Q: What does HSE06 on r2SCAN geometries give for an O atom (bonded to 1 In, 1 Ga and 1 Zn at 1.88 to 2.30 Å) in low-density a-InGaZnO$_{4}$ model with ρ = 4.75 g·cm⁻³ (no defects, quench #8) (remark: such values missed their lab check; a learned potential made the glass)?
A: The quadrupole coupling C_Q of ¹⁷O is 5.13 MHz.